Computed values

Se3Ta (P21/m) by MS1 => density of states within about 0.4 eV of the Fermi level 0.178 states/eV per atom
Ge2Se10Sn3 (P-3m1), lead dopant on a tin site (site 2 of 2), 1/9 substitution by rVV10 => lattice constant a 3.949 Å, lattice constant c 28.12 Å, mean distance from the doped site to its 6 nearest neighbours 2.920 Å, change in volume per atom -0.305 %
As6CdSb2Sn4Zn3 (P1) by PBEsol => formation energy -0.08 eV per atom
HfN(10-10) slab (P63/mmc), 8.1 Å thin film by r2SCAN => surface energy 2.23 J/m²